NaCl (table salt)
functional: HSE06@PBE
computed energy gap: 6.30 eV
experimental value: band gap 8.6 eV (NaCl structure)